First-principles data

triclinic Ca7Pd8ScTe8O48 (P1) / r²SCANh / mean atomic volume: 13 Å³/atom